First-principles data

Compound	Symmetry	Functional	Remark	Incompressibility [GPa]
NbRu5Al4	P4/mmm	PBEsol	-	224
RuIr7	Fm-3m	PET-OMAD-S (machine-learned potential)	-	383
Ta₄CN₃	P2/m	PBEsol	-	357
Hf2TiNbN4	P2/m	MACE-MPA-0 (machine-learned potential)	-	270
MoPd₂	Immm	PBEsol	-	253
BaScPt2Zn	I-4m2	PBEsol	-	86
Y₃Hg₂Ga	P4/mmm	HSE06	-	69
Nb₃Cu₂Al	P4/mmm	PET-OMat-S (machine-learned potential)	-	153
LaPtGa3	I4mm	PBEsol	-	99
LaBr₂I	Cmcm	HISS	doubtful: it relaxed to a cell whose proportions differ from the given one's by over 8%	10
ZrNbRu2	P4/mmm	PBEsol	-	224
CsCaLaI₆	P312	LDA	doubtful: it relaxed to a cell whose proportions differ from the given one's by over 8%	14
Cs₂MgI₃Cl	Immm	PET-MAD-S 1.6 (machine-learned potential)	-	15
CaMgGe	Pnma	PET-OMAD-S (machine-learned potential)	-	47
Pd₄AuSn	C2	PET-OMat-S (machine-learned potential)	-	143
Mg₆Ga₂N	Fm3̄m	PET-OMat-S (machine-learned potential)	-	52